Computed values

rev-vdW-DF2 run on the reaction CH2NH* → CH2N* + H* on N-terminated ε-TaN(10-11) (remark: not checked against measurements) finished: surface reaction energy ΔE, each adsorbate in its own cell = -0.37 eV
HSE06 run on InGaZnO4 (P2/m), Y on Ga's site, with its cations ordered, in its lowest form at each charge (remark: not checked against measurements) finished: V_rel (q = 0) = 13.7 Å³, dE_f/dε for biaxial strain in the (001) plane, tension positive, q = 0 = -62 meV/%, strain derivative of the defect formation energy under uniaxial tension along [100], charge state 0 = -3 meV/%
r²SCAN+rVV10//rev-vdW-DF2 run on IrI2 adsorbed on Ir(111) (remark: the same calculation in rev-vdW-DF2 missed its lab check) finished: E_form (ref. Ir(s), HI(g), H2(g)) = -2.60 eV
ωB97M(2)//PBE0-D3(BJ) run on gas-phase reaction Ru(EtCp)(dmpd) + NH3 → Ru(dmpd)(NH2) + EtCpH, dmpd: 2,4-dimethylpentadienyl (remark: not checked against measurements; the saddle lies below the separated products; the barrier from the reactants' complex may be much higher) finished: H_TS − ΣH(separated reactants) at 298 K, one step = 194.8 kJ mol⁻¹
optB88-vdW//rev-vdW-DF2 run on WOF2 adsorbate on the silicon-terminated (112) face of tetragonal-phase WSi2 (remark: the same calculation in rev-vdW-DF2 missed its lab check; some starts fell apart, so it may be short-lived) finished: adsorbate binding energy (negative = attractive) = -3.40 eV, E_form using solid W and HF, H2O and H2 gases as references = -2.27 eV
LDA run on vacancy-compensated Ba-doped Pca2₁ ZrO2, Ba on 3.12% of cation sites and vacancies on 1.56% of O sites, ε = -2% (biaxial), (111) film, Zr31BaO63 SQS supercell, uniform P reversal, oxygen moving across the cation planes via a Pbcm structure (remark: the same calculation in r2SCAN+rVV10 missed its lab check; real films switch at far lower fields) finished: intrinsic coercive field for forward switching, from the steepest slope of the energy path = 14.6 MV/cm, intrinsic switching field from the maximum slope of the energy path, backward = 18.0 MV/cm
r²SCAN run on Cu2O (Pn-3m), Na on Cu's site, charge 0, atom: O with 3 Cu at 1.81 Å and 1 Na at 2.10 Å, 2.1 Å from the defect finished: O Bader charge q (ground state) = -1.14 e, shift in the QTAIM atomic charge of O from its value in the defect-free crystal = -0.04 e
rev-vdW-DF2//r²SCAN+rVV10 run on structurally rearranged, initially clean (001) face of monoclinic HfO2 that has adsorbed 5.7 HF molecules per square nanometer, removal of one surface atom as HfF4(g), surface area of 1.05 nm² per cell (remark: not checked against measurements; a rebuilt layer, which a real surface needn't reach; an upper bound) finished: removal energy of the most easily removed site found, with surface species providing any ligands = 4.86 eV
r²SCAN run on GeIrLa (No. 109) finished: lattice constant a = 4.377 angstrom, cell length c = 14.228 angstrom
PBEsol on r²SCAN+rVV10 geometries run on rocksalt MgO with 2 Mg replaced by Be in a supercell of 16 formula units, (001) layer, ε_biaxial = -2%, one quasi-random configuration, SG P1, pseudocubic setting with a ≤ b (remark: not checked against measurements) finished: site-averaged aa component of the O Born effective charge tensor = -1.95 e, average Z*_bb(O) = -1.96 e, mean oxygen Born dynamical charge along c = -1.97 e
r²SCAN run on amorphous In-Ga-Zn-O (In:Ga:Zn = 4:1:1), H atom (neighbours In at 1.81 Å (which has 4 O), In at 2.02 Å (5 O), In at 2.40 Å (5 O); nearest O at 2.42 and 2.56 Å) at interstitial H (charge -1; as H on metal; nearest metals In at 1.8 Å, In at 2.0 Å, In at 2.4 Å, In at 3.2 Å and In at 3.6 Å) (remark: such values missed their lab check, which had only other elements; a learned potential made the glass; the structure isn't a minimum in HSE06; usually not the lowest form at this charge; includes a lasting rearrangement of the glass) finished: nuclear quadrupole coupling constant C_Q of ²H = 0.064 MHz, quadrupolar asymmetry parameter η_Q = 0.33
B2GP-PLYP-D3(BJ)//ωB97X-D3(BJ) run on gas-phase EI fragmentation pathway WH2Cl2 + e⁻ → WHCl2 + H⁺ + 2e⁻ (remark: not checked against measurements) finished: thermodynamic threshold energy at 0 K = 16.46 eV
harmonic transition-state theory on rev-vdW-DF2 run on reaction Ru(hfac)2(CO)2* → Ru(hfac)2(CO)* + CO* on Ru(0001), hfac: hexafluoroacetylacetonate (remark: this method missed its lab check on barriers) finished: log10 of the rate constant of the forward reaction in s⁻¹ at 200 °C = 9.2, log10 of the rate constant of the forward reaction in s⁻¹ at 300 °C = 9.9, log10 of the rate constant of the forward reaction in s⁻¹ at 400 °C = 10.4, log10 of the backward rate constant in site⁻¹ s⁻¹ at 300 °C and unit coverages = -5.2, log10 of the reactive sticking coefficient at 300 °C = 0.0
HSE06 on r²SCAN geometries run on OZn (No. 186), cubic stacking inclusion, four layers thick, on (0001), interface pair recurring every 52 Å (remark: not checked against measurements) finished: theoretical BGN = 0.154 eV, ΔE_v relative to the perfect crystal = 0.085 eV, conduction-band-edge shift with respect to the defect-free crystal, ΔE_CBM = -0.069 eV, theoretical energy gap E_g of the pristine crystal (no fault) = 2.544 eV
detailed balance with unit sticking on optB88-vdW//rev-vdW-DF2 run on CH3OH(ads) on NiSi2(111) with Si termination (remark: the same calculation in rev-vdW-DF2 missed its lab check on binding energies) finished: base-10 logarithm of the desorption rate constant in s⁻¹ at 200 °C = 11.5, base-10 logarithm of the desorption rate constant in s⁻¹ at 300 °C = 12.2, base-10 logarithm of the desorption rate constant in s⁻¹ at 400 °C = 12.7
HSE06 run on a C dangling bond (backed by three Si) near the interface of Al2O3 on 4H-SiC(0001), 0.9 Å into the 4H-SiC from interface 2, the C face, (000-1), of 4H-SiC against Al2O3, total charge +1, reaction: among the atoms of C-H + H in a bond of the channel, a step that breaks C-Si, C-H and Al-H and forms C-H and C-Al (remark: one path at one site in one model; a more direct path may be much lower; the reactants have a lower arrangement; this method missed its lab check) finished: activation barrier in the forward direction = 1.62 eV
r²SCAN ΔSCF on r²SCAN+rVV10 geometries run on gaseous tetrafluoroethylene (C2F4), C atom (bonded to 2 F and C; one of 2 alike), single molecule in vacuum finished: C 1s ionization potential (IP, relative to vacuum, aligned to one experimental line) = 296.37 eV, E_B(C 1s) − E_B(C 1s of C bonded to 4 H in gas-phase CH4) = 5.53 eV, ΔBE_initial(C 1s) vs. C bonded to 4 H in CH4(g) = 5.85 eV, core-hole screening part of the C 1s CLS relative to C coordinated to 4 H in an isolated CH4 molecule = -0.32 eV
r²SCAN+rVV10 run on carbon-doped oxide (SiCOH) with one CH3 per Si (amorphous Si22C22O33H66 model), one Ar atom, bottleneck of one cell, d(center–nearest atom) = 1.87 Å in the unperturbed host, guest–host d_min = 2.63 Å for Ar···H (remark: the glass is a bond-switching model) finished: jump length across the barrier = 4.8 angstrom, largest net host-atom displacement for the hop across the barrier = 0.5 angstrom, single-hop migration barrier from the shallower site (coarser settings) = 0.20 eV, energy barrier for that single jump from its lower-energy side at coarser settings = 0.31 eV
r²SCAN+rVV10 run on (101) face of α-cristobalite (SiO2) bearing 4.9 single silanol groups per square nanometer, aniline adsorbed, A = 1.63 nm² per cell finished: shortest distance from the molecule's N to the surface's H = 1.89 angstrom, shortest distance from the molecule's H to the surface's O = 2.09 angstrom, sum of the Bader net atomic charges over the adsorbed molecule = 0.07 e
PW6B95-D3(BJ)//ωB97X-D3(BJ) run on reactant complex of the gas-phase reaction MoH2Cp2 + Si(O)(OSiH3)2 → MoH(OSiH(OSiH3)2)Cp2, singlet; second reactant: a molecular model of a silanone, which is an Si=O; surface modeled: silica (remark: not checked against measurements) finished: ΔH_298 with respect to the isolated reactants = -115.7 kJ mol⁻¹
r²SCAN run on Ti substituting for Si at the coincidence interface of Si-terminated CoSi2(111) with Ta-terminated WC-type TaN(0001), substituting on the most compressed Si site, one solute atom per 0.86 nm², matched at 7:12 surface cells, rotated by 10.9°, TaN strained by -2.2% and -2.2% (remark: not checked against measurements; an idealized interface, with no sites tried inside the TaN; the solute relaxes over 1 Å off that site) finished: ΔE_seg from a substitutional site in bulk CoSi2 (negative = attractive) = -0.02 eV
r²SCAN+rVV10 run on AlN(0001) fully covered by NH2 and NH3 in a 3:1 ratio, one per top Al site, reaction N-H* + Mo(NtBu)2(NMe2)2 → N-Mo(NtBu)2(NMe2)* + HNMe2 (Mo(NtBu)2(NMe2)2 = bis(tert-butylimido)bis(dimethylamido)molybdenum), A = 1.00 nm² per cell (remark: this method missed its lab check on barriers; a lower path may exist; the polar slab has an unscreened field) finished: apparent barrier (transition state vs. separated reactants) = 0.24 eV
r²SCAN run on Cu (No. 225), freestanding 3.03 nm thick membrane with (110) surface orientation, made, 24 monolayers, 300 K, transport along [1-10], projected onto atomic spheres finished: G_layer/G_total (ballistic, layer 7 from the top) = 4.3 %, G_layer/G_total (ballistic, layer 8 from the top) = 4.2 %, G_layer/G_total (ballistic, layer 9 from the top) = 4.2 %, G_layer/G_total (ballistic, layer 10 from the top) = 4.1 %, G_layer/G_total (ballistic, layer 11 from the top) = 4.2 %, G_layer/G_total (ballistic, layer 12 from the top) = 4.2 %
PBEsol run on iron cluster (n = 6) on a bare TiN(111) substrate with an titanium-terminated surface, most stable cluster geometry obtained, surface reaction not included (remark: the same calculation in r2SCAN+rVV10 missed its lab check; the slab's magnetism may be an artefact; its magnetic state differs between methods) finished: average adatom–adatom binding energy per atom of the cluster, isolated-adatom reference (positive = attractive) = 0.45 eV, energy to remove one atom from the cluster as an isolated adatom = 0.62 eV, ΔE per atom relative to bulk metal = 0.53 eV, per-atom atomization energy of the supported cluster, to free atoms and the bare surface = 5.13 eV, dissociation energy into adsorbed 4-atom and 2-atom clusters = 0.89 eV, dissociation energy into adsorbed 3-atom and 3-atom clusters = 0.85 eV